First-principles data

We ran r²SCAN on TiIrRhIn (space group I-4m2, tetragonal) (ε_biax = +1% in the (001) plane, all other strains zero) (remark: without LO-TO splitting) and found that its top zone-centre optical mode is 230 cm-1. When Mg2LaZnHg (space group Cmcm, orthorhombic) is calculated with vdW-DF3-opt2, the computed band gap E_g is 0.00 eV. When Ta4NbW (space group Amm2) is calculated with HSE, the volume is 17.6 A^3/atom. We ran r²SCAN on Rb4HIBr2 (space group P2/m, monoclinic) and found that its volume is 41.7 A^3/atom. When BaCl4 (space group P-1, triclinic) is calculated with r²SCAN (remark: without LO-TO splitting), the top zone-centre optical mode is 410 cm-1. When Cu2IrAg (space group Pmmm, orthorhombic) is calculated with r²SCAN, the formation energy per atom is 0.21 eV per atom. When NiB (space group I41/amd) is calculated with TM, the computed band gap E_g is 0.00 eV. As measured, NiB (Cmcm) has a band gap of 0 eV (metallic, no gap). When CdZn2SeTe2 (space group P2) (+2.4% uniaxial strain along [010]) is calculated with SCAN+rVV10, the volume is 25.5 A^3/atom. We ran MACE-MPA-0 (machine-learned potential) on BaRh2Sb (space group R-3m, rhombohedral) and found that its lowest optical phonon frequency at Γ (imaginary shown as negative) is 49.54 cm-1. When SrSnV2O8 (space group P-3m1) is calculated with GGA-PBEsol, the formation energy per atom is -2.42 eV per atom. We ran GGA-PBEsol on LaRu2Ga3 (space group P6/mmm, hexagonal) and found that its formation energy per atom is -0.42 eV per atom. We ran PBEsol+SOC on FeCu2Zn4 (space group I4/mmm, tetragonal) and found that its DOS within ~0.2 eV of E_F is 0.605 states/eV per atom, its maximum atom-resolved spin moment is 2.200 μB and its maximum absolute local orbital moment is 0.087 μB.